MgMnSnF6 (P312)
functional: r2SCAN+U
effective hole mass parallel to the ab plane: 2.3 m0
hole effective mass along c: 1.7 m0

ZrZnGe (Pnma)
functional: DFT-r2SCAN
interband imaginary permittivity ε″ at 3 eV: 17
interband imaginary permittivity ε″ at 5 eV: 14

Ag2Al2TeS3 (C2)
functional: DFT-r2SCAN
electron density-of-states effective mass: 0.23 m0
effective density of states at the conduction band edge at 300 K: 2.8e+18 per cm³
energy difference between the first and second conduction bands: 0.95 eV
effective hole mass: 2.6 m0
density-of-states mass md* for holes: 8.6 m0
effective DOS Nv (T = 300 K): 6.3e+20 per cm³

AgPdO2 (silver palladium oxide) (Pmna)
functional: DFT-r2SCAN
shortest Pd–O bond length: 2.02 Å
shortest Ag–O bond length: 2.15 Å

WMo3Te2Se6 (P-6m2)
functional: DFT-r2SCAN
bandgap (r2SCAN, SOC not included): 0.63 eV

Rb2Se (rubidium selenide) (Pnma)
functional: r2SCAN+rVV10
energy spacing of the two uppermost valence bands: 0.00 eV

Ba2In2Sn intermetallic (C2/m)
functional: DFT-r2SCAN
ρλ along the worst axis: 201 ×10⁻¹⁶ Ω m²

BaB2Br8 (C2/c)
functional: r2SCAN+rVV10
formation energy per atom: -1.06 eV/atom